tetragonal HfNbN (P4/nmm, #129) by DFT-r2SCAN -> average Bader charge of Hf 1.90 e, average Bader charge of Nb 0.04 e, average Bader charge of N -1.94 e
orthorhombic RbSrCrF₆ (Imma, #74) by r2SCAN+U -> average Bader charge of Rb 0.93 e, average Bader charge of Sr 1.73 e, average Bader charge of Cr 2.05 e, average Bader charge of F -0.78 e
tetragonal CaLa₂MgIr (P4/mmm, #123) by DFT-r2SCAN -> average Bader charge of Ca 0.56 e, average Bader charge of La 0.81 e, average Bader charge of Mg 1.06 e, average Bader charge of Ir -3.23 e
orthorhombic Rb₂MgTlSb₂ (Ibam, #72) by r2SCAN+rVV10 -> average Bader charge of Rb 0.74 e, average Bader charge of Mg 1.50 e, average Bader charge of Tl 0.03 e, average Bader charge of Sb -1.50 e
ScMg2Ga (P4/mmm) by DFT-r2SCAN -> average Bader charge of Sc 1.24 e, average Bader charge of Ga -2.64 e
orthorhombic CuMgScSe₃ (Cmcm, #63) by DFT-r2SCAN -> average Bader charge of Cu 0.27 e, average Bader charge of Mg 1.70 e, average Bader charge of Sc 1.78 e, average Bader charge of Se -1.25 e
orthorhombic Mg₂VGa₃ (Cmcm, #63) by DFT-r2SCAN -> average Bader charge of Mg 1.54 e, average Bader charge of V 0.28 e, average Bader charge of Ga -1.12 e
trigonal K₃NiNp₂O₉ (P3m1, #156) by r2SCAN+U -> average Bader charge of K 0.85 e, average Bader charge of Ni 1.40 e, average Bader charge of Np 2.85 e, average Bader charge of O -1.07 e